At the PBEsol level, the Ni3Al4 (001) surface [C2/m, monoclinic] (4.5 Å film) shows a work function of 4.51 eV.

At the PBEsol level, Ru2CSi [P21, monoclinic] shows a density of states within about 0.2 eV of the Fermi level of 0.335 states/eV per atom.